Calculated properties

Formula & Space group & System & Method & Result \\
\hline
Ga4PtIrSr2 & #38 & - & MS-PBEl & density of states within about 0.2 eV of the Fermi level 0.430 states/eV per atom \\
WNb2TiC4 & #160 & - & r2SCAN & density of states within about 0.2 eV of the Fermi level 0.335 states/eV per atom; shear modulus (Hill average) 213.8 GPa; Young's modulus (Hill average) 523.1 GPa; elastic constant C11 595.4 GPa; elastic constant C12 160.5 GPa; elastic constant C13 191.5 GPa \\
Ni7Fe2 & #162 & - & r2SCAN & density of states within about 0.2 eV of the Fermi level 1.377 states/eV per atom; spin polarisation near the Fermi level -38.62 %; largest spin moment on one atom 0.696 μB \\
rocksalt tantalum(IV) carbide & - & - & PBEsol & density of states within about 0.2 eV of the Fermi level 0.310 states/eV per atom; mean Fermi velocity 9.592 10⁵ m/s \\
Zn8Pt & #139 & +2% biaxial strain in the (001) plane, other dimensions held & PBEsol & density of states within about 0.2 eV of the Fermi level 0.279 states/eV per atom; mean in-plane stress, positive in tension 4.059 GPa \\
D019 InNi3 & - & spins alternating (0001) planes & PBEsol & density of states within about 0.2 eV of the Fermi level 1.411 states/eV per atom; largest spin moment on one atom 0.000 μB; energy relative to the ferromagnetic start 2.52 meV per Ni atom \\
Y3PdCd2 & P4/mmm & - & MS-PBEl & density of states within about 0.2 eV of the Fermi level 0.703 states/eV per atom \\
Mo4NiGaC2 & P-6m2 & - & mBEEF & density of states within about 0.2 eV of the Fermi level 0.738 states/eV per atom \\